vanadium(III) fluoride (VF3) (R-3c, rhombohedral) by DFT (PBEsol) (remark: doubtful) => average DOS within approximately ±0.4 eV of the Fermi level 0.653 states/eV per atom, spin polarization ratio near the Fermi energy 100 %
Bi2HgSr2 (Ibam, orthorhombic) by PBE+D3 => average DOS within approximately ±0.4 eV of the Fermi level 0.243 states/eV per atom
Hg2Cs (Fd-3m, cubic), Ba(Cs) center, on 1 of 8 sublattice sites by optB88-vdW (remark: doubtful) => average DOS within approximately ±0.4 eV of the Fermi level 0.604 states/eV per atom
ordered Hf0.5Ti0.5Sb0.5P0.5 (P6_3mc, hexagonal) by DFT (PBE) => average DOS within approximately ±0.4 eV of the Fermi level 0.370 states/eV per atom
Al3Mg5 (Amm2, orthorhombic), Zn(Al) center (site 2 of 3), on 1 of 24 sublattice sites by PBE+D3(BJ) => average DOS within approximately ±0.4 eV of the Fermi level 0.407 states/eV per atom
W3NbSe2Te6 (Pm) by PBE+D3(BJ) => average DOS within approximately ±0.4 eV of the Fermi level 0.318 states/eV per atom
TiHf2CN2 (P3m1, trigonal), P(C) center, on 1 of 4 sublattice sites by DFT (PBEsol) => average DOS within approximately ±0.4 eV of the Fermi level 0.293 states/eV per atom
Sc2AlGa3 (R-3m) by DFT (PBE) => average DOS within approximately ±0.4 eV of the Fermi level 0.483 states/eV per atom